rev-vdW-DF2 gives Sb4Se2S3 (space group C2/c) a formation energy of -0.2 eV per atom.
LDA (VWN) predicts that tetragonal ScNbMnFe (space group P42/mmc) ((001)-plane biaxial strain: +1.5%) has a density of states within about 0.2 eV of the Fermi level of 1.100 states/eV per atom and a largest spin moment on one atom of 0.000 μB.
r2SCAN predicts that hexagonal Hf3RhMn2Al3 (space group P-62m) has a density of states within about 0.2 eV of the Fermi level of 0.682 states/eV per atom, a spin polarisation near the Fermi level of -10.50 %, a shear modulus (Hill average) of 43.65 GPa, a Young's modulus (Hill average) of 117.1 GPa, an elastic constant C11 of 187.1 GPa and an elastic constant C12 of 72.36 GPa.
rVV10 gives rhombohedral CS14 (space group R-3m) a hole mass (harmonic mean over directions) of 2.918 m_e.
TASK gives stannite-type Cu2HgSiTe4 (at 3 gigapascals) a computed smallest direct gap of 0.773 eV.
MACE-MPA-0 (machine-learned potential) gives trigonal VSiC2 (space group P3m1) a shear modulus (Hill average) of 73.28 GPa, a Young's modulus (Hill average) of 192.3 GPa, an elastic constant C11 of 307.3 GPa, an elastic constant C12 of 120.6 GPa, an elastic constant C13 of 123.0 GPa and an elastic constant C33 of 210.1 GPa.
DD-r²SCANH predicts that trigonal H8TiN2F6 (space group P-3m1) has a computed smallest direct gap of 10.35 eV and a median energy of the optical transitions of 18.61 eV.
mTASK gives CaTe (space group R-3m) a hole mass (harmonic mean over directions) of 0.896 m_e.
PBEsol gives rhombohedral Ta2W3Mo2 (space group R-3m) (remark: without LO-TO splitting) a highest zone-center phonon of 247 cm⁻¹.
PBEsol predicts that rhombohedral Co2AgSi4 (space group R-3m) has a lowest optical phonon at the zone centre (negative if imaginary) of 69.20 cm⁻¹.
PBEsol gives rhombohedral Co3Sn4 (space group R-3m) (using the Rh3Sn4 cell parameters) an elastic constant C13 of 57.11 GPa, an elastic constant C33 of 81.86 GPa, an elastic constant C44 of 29.66 GPa, a largest spin moment on one atom of 0.951 μB, a Poisson's ratio (Hill average) of 0.366 and a longitudinal speed of sound in a polycrystal of 3.330 km/s.
PBEsol gives KHgSe (space group C2/m) (remark: doubtful) a mean electronic relative permittivity of 7.659 and a long-wavelength refractive index (mean over directions) of 2.767.
LDA gives monoclinic PtNb2Se6 (space group C2/m) a density of states within about 0.2 eV of the Fermi level of 0.203 states/eV per atom.
PBEsol gives cesium sodium scandium chloride double perovskite (space group Fm-3m) (remark: doubtful) a hole mass (harmonic mean over directions) of 1.675 m_e.
r²SCAN+rVV10 predicts that trigonal VMoSi3C5 (space group P3m1) (using the TaMoSi3C5 cell parameters) has a computed band gap of 0.0 eV.
HSE06 gives rhombohedral Ni3InSnS2 (space group R-3m) a volume of 16 Å³ per atom.
PBEsol gives α-Ga4GeO8 (space group C2/m) (+3% uniaxial strain along [010]) a computed band gap of 2.1 eV.
SevenNet-l3i5 (machine-learned potential) gives tetragonal Fe4IrCoSi2 (space group P-4m2) a formation energy of -0.4 eV per atom.
MACE-MPA-0 (machine-learned potential) predicts that Pd5Ag2As (space group I4/mmm) (-2.25% biaxial strain in the (110) plane, other dimensions held) (remark: doubtful: it relaxed to a cell whose proportions differ from the given one's by over 8%) has an energy relative to the unstrained cell of 15.45 meV/atom and a mean in-plane stress, positive in tension of -7.378 GPa.
MEAM (force field) predicts that monoclinic MnFe2Ni8 (space group C2/m) (+3.6% axial strain along [100] at fixed cross-section) has an energy relative to the unstrained cell of 11.38 meV/atom and a uniaxial stress, positive in tension of 8.502 GPa.
PBEsol gives tetragonal MnNiSn4 (space group P4/mmm) (remark: not the ground state) a density of states within about 0.2 eV of the Fermi level of 0.572 states/eV per atom, a spin polarisation near the Fermi level of -26.96 % and a largest spin moment on one atom of 2.912 μB.
r2SCAN predicts that Cd2Zn4S5Te (space group P3) (on the lattice of Mg2Zn4S5Te) has an electron effective mass of 0.18 electron masses.
r²SCAN+D3(BJ) gives rhombohedral V4TiC5 (space group R-3m) ((0001)-plane biaxial strain: +2%) a density of states within about 0.2 eV of the Fermi level of 0.388 states/eV per atom, an energy relative to the unstrained cell of 14.98 meV/atom and a mean in-plane stress, positive in tension of 12.86 GPa.
HSE06 predicts that trigonal RbCoGaF6 (space group P-31c) has a largest spin moment on one atom of 2.773 μB.
HSE06+D3(BJ) gives monoclinic GeH3BCl5PPb (space group P21/m) (at 1 gigapascals) (remark: doubtful) a hole mass (harmonic mean over directions) of 2.670 m_e.
r2SCAN gives orthorhombic Ge3Se (space group Cmcm) an elastic Debye temperature of 204.6 K.
HSE06 gives Hf5TaVC3 (space group P3m1) a computed band gap of 0.0 eV.
r2SCAN predicts that rhombohedral Ag3CuSe2 (space group R32) has a volume of 21 Å³ per atom.
PBEsol gives cubic Pt7Ni (space group Fm-3m) (in the ferromagnetic phase) a magnetic moment of 0.2 μB per atom.
SevenNet-0 (machine-learned potential) gives CuAl2PSe2 (space group I-4m2) a lowest optical phonon at the zone centre (negative if imaginary) of 64.88 cm⁻¹.
PBEsol gives orthorhombic LiGe2P3 (space group Imm2) a volume of 20 Å³ per atom.
r2SCAN gives orthorhombic CoAg2Ni6Cu6 (space group Fmm2) (at 4 gigapascals) a magnetic moment of 0.4 μB per atom.